crystal, space group, case, theory, remark, result
Cu2ZnPbTe4, #121, at the lattice parameters of Cu2ZnGeTe4, DFT-r2SCAN, -, computed band gap 0.00 eV
Mg2AlIn3O8, #166, -, DFT-PBEsol, -, hole mass (harmonic mean over directions) 1.312 m_e; shear modulus (Hill average) 66.33 GPa; Young's modulus (Hill average) 173.2 GPa; elastic constant C11 243.6 GPa; elastic constant C12 107.9 GPa
ordered Sc0.5Al0.5N, #141, -3% (110) biaxial strain, DFT-PBEsol, -, "energy relative to the unstrained cell 32.70 meV/atom; mean in-plane stress, positive in tension -18.23 GPa"
Mg2LaAgF8, #139, -, PET-MAD-S 1.6 (machine-learned potential), -, volume 12.6 Å³/atom
Hf2InC, #160, -, vdW-DF-cx, -, density of states within about 0.2 eV of the Fermi level 0.248 states/eV per atom; mean Fermi velocity 6.167 10⁵ m/s; energy relative to the P63/mmc structure 26.28 meV/atom
Fe2GeS4, #121, -, DFT-PBEsol, -, volume 18.9 Å³/atom
MnWV4, #216, -, MACE-MPA-0 (machine-learned potential), -, volume 14.1 Å³/atom
La2Rh6BC, Fm-3m, -, MACE-MPA-0 (machine-learned potential), -, formation energy -0.59 eV/atom
Cd2Zn2Se3Te, #6, +4.5% [001]/[010] shear strain, DFT-r2SCAN, -, lowest optical phonon at the zone centre (negative if imaginary) 34.77 cm⁻¹
CaScS2, #166, -, DFT-PBEsol, -, elastic Debye temperature 513.8 K
TaAgGa, #129, -, DFT-PBEsol, -, bulk modulus 134 GPa
Ca2ScWS3O3, #1, -, DFT-HSE06, "doubtful: a missing or small moment may come from starting with too little spin, or none", density of states within about 0.2 eV of the Fermi level 0.234 states/eV per atom
La3Zn2Ga, #123, -, DFT-r2SCAN, -, volume 26.6 Å³/atom
ZrZn2Si, #123, -, DFT-PBEsol, -, density of states within about 0.2 eV of the Fermi level 0.271 states/eV per atom; mean Fermi velocity 7.899 10⁵ m/s; shear modulus (Hill average) 73.71 GPa; Young's modulus (Hill average) 184.2 GPa; elastic constant C11 224.7 GPa; elastic constant C12 83.67 GPa
ordered Mg0.75Zn0.25O, #47, +1.2% (001) biaxial strain, DFT-PBEsol, without LO-TO splitting, highest zone-center phonon 559 cm-1
Zr2NbVN4, #156, -, TPSS, -, volume 11.0 Å³/atom